Calculated properties

| Formula | Case | Functional | Remark | Result |
|---|---|---|---|---|
| thermal ALD of RuAl on Al-terminated RuAl(100) from Ru(chd)(CO)3, then Al(CH3)3 | doses: 10 Pa for 2 s then 100 Pa for 10 s, with 5 s purges, chd: 1,3-cyclohexadiene | a mean-field microkinetic model on RPBE//rev-vdW-DF2 (worse than guessing on published processes) | this model missed its lab check; growth from the precursor alone may be false; the model has no sink for the precursor's carbon, so any that stays limits growth; no growth of RuAl, with solid C favoured; that may be false, as this functional puts deposition too far uphill; not yet steady | net Al growth per cycle at 200 °C 0.00 atoms/nm²; net Ru growth per cycle at 200 °C 0.00 atoms/nm² |
| Al3Sc thermal ALD (Sc(Me-amd)3/purge/Al(CH3)2Cl/purge/H2/purge) on Al3Sc(111) with mixed Al/Sc termination | doses: 10 Pa for 2 s then 100 Pa for 10 s then 100 Pa for 10 s, with 5 s purges, Me-amd: N,N'-dimethylacetamidinate | a mean-field microkinetic model on RPBE//rev-vdW-DF2 (worse than guessing on published processes) | this model missed its lab check; the precursor already loosens a ligand as it lands; the model has no sink for the precursor's carbon, so any that stays limits growth; saturation is unsure, as dense layers rebuild the surface; no growth of Al3Sc, with solid C favoured; that may be false, as this functional puts deposition too far uphill; not yet steady | net Al growth per cycle at 100 °C -0.065 atoms/nm²; net Sc growth per cycle at 100 °C -0.021 atoms/nm² |